First-principles data

TiCo6P4 (space group P-6m2), Cl substituting for P (6-fold site), 1 in 12 by DFT (r2SCAN) -> energy of substitution 2.90 eV
PdV<sub>4</sub>(100) (space group Fmmm, No. 69), 6.1 Å film by DFT (r2SCAN) (remark: doubtful) -> net magnetization 0.39 μB per atom
IrRu<sub>2</sub>O<sub>6</sub>, (0001) slab, about 8 Å thick ({111} on the underlying cubic axes), with Se for the outermost O by DFT (r2SCAN) -> E<sub>vac</sub> − E<sub>F</sub> 5.19 eV
CaLiAs(001) (space group Pnma, No. 62), 15.7 Å film by hybrid DFT (HSE06) -> average nearest-neighbor distance ⟨d<sub>NN</sub>⟩ 2.697 Å, film thickness t from the outermost nuclear positions 14.52 Å, shortest nearest-neighbor distance 2.544 Å